Simulation summary

At the r2SCAN level, an O atom (bonded to 2 In and 1 Ga; 2.78 Å from the defect) at an O vacancy holding two H (charge 0; as two H on metals; the missing O was bonded to 3 In and 1 Zn; nearest metals In at 2.1 Å, In at 2.3 Å, Zn at 2.3 Å, In at 2.4 Å and Zn at 2.9 Å) in amorphous InGaZnO4 (a-InGaZnO4) (remark: not checked against measurements; a learned potential made the glass; includes a lasting rearrangement of the glass; with the core hole its sign may differ) shows a ΔE_B(O 1s, initial state) with respect to the pristine-film O average of 0.10 eV and an O 1s binding energy shift in the initial-state approximation, relative to the same atom without the defect of 0.28 eV.